DFT results

SrMn(PO4)2 (P-3), ion: Li, by: interstitial, directions: 1 by a learned potential (on structures that it relaxed and DFT didn't) → ML-potential diffusion barrier for interstitial lithium along the most favourable path 1.53 eV